CaAlInO4 (P21/m, monoclinic)
functional: PBEsol
formation energy from the elements: -2.52 eV/atom

La2Te2S (R-3m, rhombohedral)
functional: HSE06+D3(BJ)
formation energy from the elements: -1.85 eV/atom

Rb2ScGaBr6 (R-3, rhombohedral)
functional: r2SCAN
formation energy from the elements: -1.83 eV/atom

ZnCd2HgSe4 (Pmm2, orthorhombic)
functional: PBEsol
formation energy from the elements: -0.49 eV/atom

Co2NiAl3 (P4/mmm, tetragonal)
functional: HSE06
formation energy from the elements: -0.52 eV/atom

SrCu2SiSe2Te2 (C2)
functional: PET-MAD-S 1.6 (machine-learned potential)
formation energy from the elements: -0.68 eV/atom

Sr4MgAg (P4/mmm)
functional: r2SCAN
formation energy from the elements: -0.09 eV/atom

In3GaSb4Se4 (Cm, monoclinic)
functional: PET-OMAD-S+D3(BJ) (machine-learned potential)
formation energy from the elements: -0.21 eV/atom